Simulation summary

* ordered Hg0.4Zn0.6S (No. 8), Al replacing Zn (AlZn) (site 3 of 3), substituted fraction x = 1/9: DFT (r2SCAN) calculated max. energy gap near E_F 1.126 eV, calculated highest occupied to lowest unoccupied eigenvalue gap 0.000 eV
* BaTiO3 (No. 38), Cr replacing Ti (CrTi), substituted fraction x = 1/8: hybrid DFT (HSE06) (remark: doubtful) calculated max. energy gap near E_F 2.539 eV; vs experimental value: undoped BaTiO3 (P4mm): band gap = 3.25 eV
* Ga2Al2AsSb3 (No. 5): hybrid DFT (HSE06) calculated max. energy gap near E_F 1.313 eV, calculated highest occupied to lowest unoccupied eigenvalue gap 1.313 eV
* TlSbTeO6 (P312): DFT (PBEsol) calculated max. energy gap near E_F 1.573 eV, calculated highest occupied to lowest unoccupied eigenvalue gap 1.573 eV
* Cs2SbSnH (No. 2), neutral Sb self-interstitial (Sb_{i}), simulation box of 30 atoms: DSH (remark: doubtful) calculated max. energy gap near E_F 0.780 eV
* CsNiC2N2Cl (I4/mmm), Au substituting for Ni (next to 4 C), 1 in 4: DFT (r2SCAN) (remark: doubtful) calculated max. energy gap near E_F 1.074 eV, calculated highest occupied to lowest unoccupied eigenvalue gap 0.575 eV
* ordered Ga0.25Al0.75Sb (No. 6), In replacing Ga (InGa), substituted fraction x = 1/4: CAM-B3LYP calculated max. energy gap near E_F 3.512 eV, calculated highest occupied to lowest unoccupied eigenvalue gap 3.512 eV
* Ga5AlAs5Sb (No. 8): hybrid DFT (HSE06) calculated max. energy gap near E_F 1.259 eV, calculated highest occupied to lowest unoccupied eigenvalue gap 1.259 eV